## tetragonal AuGaNi₂ (No. 123), Au_Ni⁰, 32-site supercell
WC results
DOS within ~0.4 eV of EF: 0.419 states/eV per atom

## rhombohedral C₂Sc₃ (No. 167), Hf_Sc, 1/18 substitution
r2SCAN+SOC results
remark: doubtful: the cells may differ in a second way, such as a distortion that only some of them made, so their differences needn't come from the stated change
DOS within ~0.4 eV of EF: 0.592 states/eV per atom